DFT results

Calculations on Pb3S2I2 in R-3m with rev-vdW-DF2 yield a calculated difference between the minimum direct gap and the fundamental band gap of the freestanding monolayer of 0.00 eV, a monolayer ionization potential of 6.02 eV, a ΔE_vac across an isolated layer of 0.00 eV, a calculated bandgap difference ΔE_g (isolated layer minus bulk crystal) of 0.25 eV and an isolated-layer net areal moment density m/A of 0 μB per nm².

Calculations on chromium ferrite (Fe₂CrO₄) in P4̄m2 with r2SCAN+U yield a mean atomic volume of 11 A^3/atom.

Calculations on CoMnSi₂N₄ in C2 with r2SCAN yield a mass density of 4.56 g/cm³, a signed distance to the hull of all other phases (positive above) of 17 meV/atom and an E_coh per atom of 5.43 eV per atom.

Calculations on Y2CBr2 in R-3m with r2SCAN+rVV10 yield a net magnetization of 0.0 μB per atom.

With r2SCAN, we obtain for IrGe3P3 in Cm a net magnetization of 0.0 μB per atom.

With r2SCAN, we obtain for Na₂TlInS₄ in I4̄ a formation enthalpy of -0.9 eV per atom.

With r2SCAN, of the electrons alone, we obtain for SbAsCl2F6 in Pmmn a real part of the refractive index of 1.566 and a birefringence magnitude of 0.089.

With r2SCAN, we obtain for LuNi₄Si in Cmmm a mass density of 9.36 g/cm³, an E_coh per atom of 5.20 eV per atom and a DOS at E_F of 0.567 per eV per atom.